crystal & symmetry & functional & unsigned quadrupole coupling constant (QCC) of Au [MHz] & Au NQR frequency ν_NQR (highest line) [MHz] \\
\hline
Au2 Mg5 Pd1 Sn2 & No. 127 & r2SCAN & 151 & 76.1 \\